Simulation summary

At the r2SCAN with HSE06 band edges level, Nb on Mo's site in MoO3 in Pna21 shows a (2+/3+) charge transition level above the VBM of 0.95 eV and a (2+/3+) charge transition level below the CBM of 2.13 eV.
At the r2SCAN meta-GGA level, orthorhombic Ti₃CoIr₂GaAl₂ in #38 shows an absolute value of the nuclear quadrupole coupling constant of iridium of 428 MHz and a highest-frequency Ir NQR line of 215 MHz.